| formula | system | functional | remark | E_elec(S = 3/2) − E_elec(S = 1/2) [eV] |
|---|---|---|---|---|
| gaseous Mo(O)MeCl⁻ | doublet, anion of: chloro(methyl)oxomolybdenum | B2GP-PLYP-D3(BJ)//ωB97X-D3(BJ) | - | 0.32 |
| gaseous Mo(cod)(CO)⁻ | doublet, anion of: carbonyl(1,5-cyclooctadiene)molybdenum | r2SCAN-D4//ωB97X-D3(BJ) | - | 0.39 |
| gaseous MoCp(CO)2 | name: dicarbonyl(cyclopentadienyl)molybdenum | r2SCAN-D4//ωB97X-D3(BJ) | - | 0.22 |
| gaseous Co(MeCp)2 | name: bis(methylcyclopentadienyl)cobalt | B2GP-PLYP-D3(BJ)//ωB97X-D3(BJ) | - | 0.69 |
| gaseous Re(O)H⁺ | doublet, cation of: hydridooxorhenium | PBE0-D3(BJ)//ωB97X-D3(BJ) | a ground state's spin is unsure | -0.03 |
| gaseous TiCl(OH)⁻ | doublet, anion of: chloro(hydroxo)titanium | B2GP-PLYP-D3(BJ)//ωB97X-D3(BJ) | spin-contaminated | 0.27 |
| gaseous PtO(OH) | name: hydroxooxoplatinum | PBE0-D3(BJ)//ωB97X-D3(BJ) | - | 0.39 |
| gaseous MoBr2(CO)2⁺ | doublet, cation of: dibromodicarbonylmolybdenum | PBE0-D3(BJ)//ωB97X-D3(BJ) | - | 0.43 |
| gaseous Ru(CNMe)⁻ | doublet, anion of: (methyl isocyanide)ruthenium | ωB97M-V//ωB97X-D3(BJ) | - | 0.55 |
| gaseous OsS2⁺ | doublet, cation of: osmium disulfide | r2SCAN-D4//ωB97X-D3(BJ) | - | 0.19 |
| gaseous Hf(NH3)⁺ | doublet, cation of: amminehafnium | PBE0-D3(BJ)//ωB97X-D3(BJ) | - | 0.27 |
| gaseous TiCl(OEt)⁻ | doublet, anion of: chloro(ethoxo)titanium | r2SCAN-D4//ωB97X-D3(BJ) | - | 0.13 |
| gaseous RhH2Cl⁺ | doublet, rearranged, cation of: chlorodihydridorhodium | r2SCAN-D4//ωB97X-D3(BJ) | a ground state's spin is unsure | 0.09 |
| gaseous RuOI2⁺ | doublet, cation of: diiodooxoruthenium | B2GP-PLYP-D3(BJ)//ωB97X-D3(BJ) | - | 0.45 |
| gaseous Ru(tBu-dad)⁻ | doublet, anion of: (1,4-di-tert-butyl-1,4-diazabutadiene)ruthenium | ωB97M-V//ωB97X-D3(BJ) | - | 0.16 |
| gaseous MoCp(NH2)⁻ | doublet, anion of: amido(cyclopentadienyl)molybdenum | PBE0-D3(BJ)//ωB97X-D3(BJ) | - | 0.15 |
| gaseous Ir(OH)2 | name: dihydroxoiridium | r2SCAN-D4//ωB97X-D3(BJ) | a ground state's spin is unsure | 0.08 |
| gaseous PtOBr | name: bromooxoplatinum | B2GP-PLYP-D3(BJ)//ωB97X-D3(BJ) | a ground state's spin is unsure | 0.09 |
| gaseous PtBr2⁺ | doublet, cation of: platinum dibromide | PBE0-D3(BJ)//ωB97X-D3(BJ) | a ground state's spin is unsure | -0.10 |
| gaseous ReO(OH)⁻ | doublet, anion of: hydroxooxorhenium | r2SCAN-D4//ωB97X-D3(BJ) | - | 0.59 |
| gaseous ReO(NH2)⁻ | doublet, anion of: amidooxorhenium | PBE0-D3(BJ)//ωB97X-D3(BJ) | a ground state's spin is unsure | 0.17 |
| gaseous OsI4⁺ | doublet, cation of: osmium tetraiodide | PBE0-D3(BJ)//ωB97X-D3(BJ) | the ion may have a lower form | 0.20 |
| gaseous ReH4 | name: rhenium tetrahydride | PBE0-D3(BJ)//ωB97X-D3(BJ) | - | 0.10 |
| gaseous Mo(NtBu)Cl2⁻ | doublet, anion of: (tert-butylimido)dichloromolybdenum | r2SCAN-D4//ωB97X-D3(BJ) | a ground state's spin is unsure | -0.02 |